Crystal & Symmetry & Case & Theory & Remark & Result \\
\hline
2H-aluminium nitride & - & Sc–N defect pair (Sc(Al)–N(i)), in its lowest form at each charge & hybrid DFT (HSE06) & not checked against measurements & relaxation volume in charge state -1 with the Fermi level at the valence band maximum 16.7 Å³; V_rel (q = -1, E_F = CBM) 9.7 Å³; change in formation energy per unit tensile biaxial strain in the (001) plane for charge state -1 with the Fermi level at the valence band maximum -575 meV/%; rate of change of the formation energy with uniaxial-stress tensile strain along [100], q = -1, Fermi energy at the valence band edge, lowest value over orientations -206 meV/%; formation energy change per unit tensile strain under [100] uniaxial stress, highest value over orientations, q = -1, E_F at the valence band maximum -200 meV/% \\
hafnium dioxide & Pca21, No. 29 & Al–Ta defect pair (Al(Hf)–Ta(Hf)), charge +1, spin 1/2, about C1 symmetry, nucleus: Hf with 7 O at 2.02 to 2.46 Å, 2.46 Å from the atom with the most spin & DD-PBE0 on HSE06 geometries & the electron may be partly the host's own; the isotropic part lacks core polarization & isotropic component of the ¹⁷⁷Hf hyperfine tensor -8.87 MHz; axial part (A∥ − A_iso)/2 of the ¹⁷⁷Hf hyperfine tensor 0.34 MHz \\
the W2N (fcc metal with ordered N in half of its octahedral holes)(001) / hcp Ru(0001) junction & - & listed from the bottom up, matched at 5:15 surface cells, strained by up to 1.8%, each crystal's close-packed rows turned from the last one's by 4° & DFT (r2SCAN) & an idealized interface & net charge per unit area of the bottom W2N from Bader analysis 1.9 e/nm²; areal Bader charge density of the top Ru -1.9 e/nm² \\
amorphous In-Zn oxide (In:Zn = 1:2) & - & O atom (bonded to 1 In and 3 Zn; to 1 In and 2 Zn without the defect; 3.73 Å from the defect) at an O vacancy with two H 4.3 Å away (charge 0; as two H on metals; the missing O was bonded to 4 In; the metals nearest to the vacant site are In at 2.2 Å, In at 2.7 Å, In at 2.7 Å, In at 2.9 Å and Zn at 3.0 Å) & HSE06 on r²SCAN geometries & such values missed their lab check; a learned potential made the glass; includes a lasting rearrangement of the glass & nuclear quadrupole coupling constant C_Q of ¹⁷O 1.39 MHz \\
Si0.5Ge0.5 grown pseudomorphically on Si(001) & - & Si atom (bonded to 4 Si at 2.34 to 2.43 Å; 2.3 Å from the defect's centre; 2.0 Å into the Si from the interface) at a Si vacancy (charge -1; spin moment 1 μB; 3.4 Å into the Si from the interface) in a stack & HSE06 ΔSCF & atoms' shifts narrowly missed their lab check; one small model of the interface; the mean of any spin-split line; atoms move off their sites; the frozen core made Si's shifts 12% too large in test molecules & Si 2p chemical shift relative to the same atom in the absence of the defect -0.34 eV \\
gaseous YCl3(py) & - & name: trichloro(pyridine)yttrium & G0W0@ωB97X-D3(BJ)//ωB97X-D3(BJ) & not checked against measurements & E_B of occupied level 1 (numbered from the HOMO, degenerate levels grouped) 10.9 eV; E_B of occupied level 2 (numbered from the HOMO, degenerate levels grouped) 11.1 eV; E_B of occupied level 3 (numbered from the HOMO, degenerate levels grouped) 11.1 eV; E_B of occupied level 4 (numbered from the HOMO, degenerate levels grouped) 11.2 eV; E_B of occupied level 5 (numbered from the HOMO, degenerate levels grouped) 11.7 eV; E_B of occupied level 6 (numbered from the HOMO, degenerate levels grouped) 12.0 eV \\
hafnium(IV) silicate & I41/amd, No. 141 & La–P defect pair (La(Hf)–P(Si)), charge +1, spin 1/2, about C2v symmetry, nucleus: P with 4 O at 1.53 to 1.54 Å, part of the defect, 5.31 Å from the atom with the most spin & PBEsol on HSE06 geometries & not a gapped ground state in this method & atomic spin population (Voronoi partitioning) 0.000 electrons \\
formation of MoO2(SiHBrCl)Br from MoO2Br2 and SiHCl via gas-phase insertion & - & - & PW6B95-D3(BJ)//ωB97X-D3(BJ) & the same calculation in ωB97M-V missed its lab check on transition metals' reaction enthalpies; a species has a lower, rearranged form & ΔH_rxn at 298 K -161.3 kJ/mol \\
splitting of SiF3-Si(SiH3)(GeH3)2 (a cluster standing in for SiGe) at its Si-Si bond by HF in water & - & 3 further explicit waters, etchant at 1 mol/L, associative path & ωB97M-V/SMD//B3LYP-D4 & this method missed its lab check & ΔE_el(separated reactants → product complex) -147.4 kJ/mol \\
cobalt monoaluminide & Pm-3m, No. 221 & brittle cleavage parallel to the (211) crystallographic plane, cut between atomic planes 1.15 Å apart, with Co and Al outermost on both sides & DFT (r2SCAN) & alternating moments, which are left out, would lower it & unrelaxed E_sep (opening δ = 0.15 Å) 0.168 J/m²; unrelaxed E_sep (opening δ = 0.3 Å) 0.573 J/m²; unrelaxed E_sep (opening δ = 0.45 Å) 1.108 J/m²; unrelaxed E_sep (opening δ = 0.6 Å) 1.693 J/m²; unrelaxed E_sep (opening δ = 0.8 Å) 2.470 J/m²; unrelaxed E_sep (opening δ = 1.05 Å) 3.343 J/m² \\
β-gallia & - & C–vacancy defect pair (C(O)–V(O)), on the O site with 3 Ga neighbours at a mean 1.91 Å and the O site with 4 Ga neighbours at a mean 2.01 Å, net spin 0 μB at charge 0 and 1 μB at charge -1 & DFT (r2SCAN) & one charge is never the lowest (negative U); one vibration describes it poorly; the host also self-traps holes; from an extrapolated curve; such barriers missed their lab check, and real ones can be far lower & Marcus hole-capture barrier, q = -1 0.05 eV \\
wurtzite-phase ZnO(0001) after fluorination, with 5.6 bridging F per nm² & - & etch step *ZnF + *O + HF(g) + H2O(g) → *ZnF-F + *O-H + H2O(g), where F is shared with Zn and Zn (HF splitting its H-F bond over ZnF and O, with H2O as the proton's relay), at a site with one O that starts bonded to Zn at 1.94, Zn at 2.01, Zn at 2.04 and Zn at 2.05 Å, 1.08 nm² cell & r²SCAN+rVV10 & the polar slab has an unscreened field & slab HOMO energy vs. vacuum before the reaction step -6.81 eV; slab LUMO energy vs. vacuum before the reaction step -5.22 eV; E_HOMO of the reacted slab (E_vac = 0, any gas product removed) -6.93 eV; slab LUMO energy vs. vacuum after reaction, with any gas-phase product removed -5.31 eV \\
antiparallel GaSe-type AlS/HfS2 heterobilayer (AlS on top) in AbC/AccA stacking & - & sites lettered from the bottom, anions in capitals, strained to a common lattice & rev-vdW-DF2 with spin-orbit coupling & not checked against measurements & vacuum-aligned VBM (upper-side vacuum as zero, at 0.27 of the Γ-to-K path) -6.294 eV; fraction of the VBM probability density in layer 1 from the bottom 18 %; fraction of the VBM probability density in layer 2 from the bottom 82 %; energy of the conduction band bottom at M with the top-side vacuum level set to zero -5.345 eV; layer-projected weight of the conduction band minimum (CBM) on layer 1 from the bottom 99 %; layer-projected weight of the conduction band minimum (CBM) on layer 2 from the bottom 1 % \\
CH3CH(CH2)CH3* → CH3C(CH2)CH3* + H* on the Al-terminated D0₂₃ ZrAl3(110) surface & - & - & optB88-vdW//rev-vdW-DF2 & not checked against measurements & reaction energy E_rxn, non-interacting separate adsorbates 0.10 eV \\
fcc Rh Σ7 (321)[-111] symmetrical tilt boundary containing Zn & - & substituting for Rh 1.9 Å from the boundary plane, one solute atom per 0.81 nm² & DFT (r2SCAN) & this method missed its lab check & segregation energy relative to a substitutional site in bulk Rh (negative = favorable segregation) -0.04 eV \\
zirconium boride & P6/mmm, No. 191 & Cl interstitial (Cl(i)), most stable site, Cl next to 2 B, Cl taken from Cl2 gas & RPBE on rescaled r²SCAN geometries & not checked against measurements & solution energy without ZPE correction 11.09 eV; heat of solution with the ZPE correction calculated in r2SCAN 11.17 eV \\